{"formula": "BaMo3O10", "sg": "P21/c", "xc": "r2SCANh", "net magnetic moment μ [Bohr magnetons per atom]": 0.00}
{"formula": "BaCaPd", "sg": "P21/c", "xc": "r²SCAN", "intermediate principal plasma energy normalized to the largest": 0.98, "flat-surface solar absorptance [%]": 45, "light transmittance τv of a layer of thickness 10 nm under daylight illumination [%]": 47, "−Re(ε)/Im(ε) at a wavelength of 633 nm": 0.41, "reflectance at 633 nm [%]": 53, "reflectivity difference ΔR between polarisations at λ = 633 nm [points]": 10}
{"formula": "Zn3MoN4", "sg": "Pmn21", "xc": "G₀W₀@r2SCAN (with r2SCAN's spin-orbit coupling added)", "calculated G0W0+SOC direct band gap [eV]": 3.56, "calculated ΔEg (direct minus fundamental, SOC-corrected G0W0) [eV]": 0.24}
{"formula": "MgRhBi", "sg": "Pnma", "xc": "r2SCAN+rVV10", "enthalpy of formation [eV/atom]": -0.24}